Simulation summary

crystal  space group  case  method  remark  result  experiment
MoAlB<sub>4</sub>  P6/mmm  uniaxial strain ε = -2.4% along [1-100]  PET-OMat-S (machine-learned potential)  -  frequency of the lowest Γ-point optical mode (negative values denote imaginary frequencies) 142.6 1/cm  -
ScAgCd2  Fm-3m  -  HSE06  -  frequency of the lowest Γ-point optical mode (negative values denote imaginary frequencies) 103.1 1/cm  -
HfNb2Mo  P4/mmm  +3% shear strain between [001] and [100]  PET-OMAD-S (machine-learned potential)  -  frequency of the lowest Γ-point optical mode (negative values denote imaginary frequencies) 100.8 1/cm  -
fluorite calcium difluoride  -  uniaxial strain ε = -1.5% along [110]  r²SCAN  -  frequency of the lowest Γ-point optical mode (negative values denote imaginary frequencies) 255.1 1/cm; mean κ<sub>lat</sub> (T = 300 K) 11.20 W m⁻¹ K⁻¹; average κ<sub>L</sub> at room temperature (isotopically pure) 11.27 W m⁻¹ K⁻¹  unstrained CaF2 (fluorite, Fm-3m): thermal conductivity 9.7 W/(m K) (300 K)
Ru2CuAl3  Cmmm  -  rev-vdW-DF2  doubtful: the pseudopotential, basis or grid may have caused an error  frequency of the lowest Γ-point optical mode (negative values denote imaginary frequencies) 101.0 1/cm  -
CrB2  P63/mmc  -  PBEsol  -  frequency of the lowest Γ-point optical mode (negative values denote imaginary frequencies) 158.2 1/cm  -
aluminium antimonide  -  -3.6% isotropic strain within the (001) plane  PET-MAD-S 1.6 (machine-learned potential)  -  frequency of the lowest Γ-point optical mode (negative values denote imaginary frequencies) 317.6 1/cm; mean κ<sub>lat</sub> (T = 300 K) 45.87 W m⁻¹ K⁻¹; basal-plane (⊥ c) lattice thermal conductivity at room temperature 43.27 W m⁻¹ K⁻¹; c-axis lattice thermal conductivity at room temperature 51.07 W m⁻¹ K⁻¹; average κ<sub>L</sub> at room temperature (isotopically pure) 46.88 W m⁻¹ K⁻¹  AlSb (F-43m): thermal conductivity 60 W/(m K) (298 K, undoped); unstrained AlSb (cubic, F-43m): thermal conductivity 0.57 W/(cm K) (300 K); unstrained AlSb (sphalerite, F-43m): thermal conductivity 60 W/(m K) (300 K)
Cu2MnGeS2Te2  Fmm2  -  SevenNet-l3i5 (machine-learned potential)  -  frequency of the lowest Γ-point optical mode (negative values denote imaginary frequencies) 37.95 1/cm  -
TiAl2  Cmmm  -3% biaxial strain in the (100) plane  HSE03  -  frequency of the lowest Γ-point optical mode (negative values denote imaginary frequencies) 220.9 1/cm  -
1T-niobium(IV) selenide  -  applied [11-20]–[0001] shear of +5.4%  r²SCAN+D3(BJ)  -  frequency of the lowest Γ-point optical mode (negative values denote imaginary frequencies) 151.6 1/cm  -
PoSe<sub>2</sub>  C2/m  -  r²SCAN+D3(BJ)  -  frequency of the lowest Γ-point optical mode (negative values denote imaginary frequencies) 21.83 1/cm  -
Ta<sub>5</sub>NbCN<sub>2</sub>  P3m1  -  PET-OMat-S (machine-learned potential)  -  frequency of the lowest Γ-point optical mode (negative values denote imaginary frequencies) 40.86 1/cm  -